Compound, System, Theory, Remark, Potential energy (relative to the slab at rest and the projectile far away) [eV]
amorphous SiO2 with 4.1 nm⁻² Si-CH3, "one impact of a neutral 15 eV Ar atom, θ_i = 0°, aim point 0.1 Å off the centre of the largest gap between the top atoms, impact parameters 1.83 Å to O (1.7 Å below the top) and 1.53 Å to O (2.5 Å below the top), T = 0 K, at the instant of maximum force on the projectile", RPBE on r2SCAN geometries, "not checked against measurements; one trajectory, not a mean; a learned potential made the glass", 7.84